{"compound": "NaAgRuBr₆", "space_group": "P3̄1c, No. 163", "method": "r²SCAN+rVV10", "volume [Å³/atom]": 26.6}
{"compound": "Mn₄CrS₈", "space_group": "R3̄m, No. 166", "method": "r2SCAN meta-GGA", "plasma frequency [eV]": 2.14, "rms Fermi velocity [×10⁵ m/s]": 3.23, "resistivity times mean free path [×10⁻¹⁶ Ω m²]": 35.7, "lowest plasma frequency [eV]": 2.04, "highest plasma frequency [eV]": 2.19, "resistivity times mean free path along best axis [×10⁻¹⁶ Ω m²]": 34.5}